Computed values

With DFT-PBEsol, we obtain for the band of the O-H stretch of weakly hydrogen-bonded OH bonded to Si (the lower in wavenumber of 2 such; 3 modes per cell) at the reacting site before the step O-H* + Hf(OMe)4 → O-Hf(OMe)3* + MeOH on hydroxylated α-cristobalite SiO₂(101) (single silanols, 4.9 OH/nm²) (supercell cross-section 1.6 nm²) (remark: not checked against measurements; rough, from few k-points) a total in-plane IR intensity per cell (both components added) of 1600 km/mol.